r²SCAN+rVV10 with HSE06 band edges predicts that Te_Al in Al2SiTe (space group I-42d, no. 122) (growth conditions most conducive to defect formation) has a formation energy with Fermi level in mid gap of 2.41 eV.

r²SCAN with HSE06 band edges gives interstitial H in In3GaO6 (space group R-3) (in the growth that favours it most) a formation energy with Fermi level in mid gap of -0.22 eV.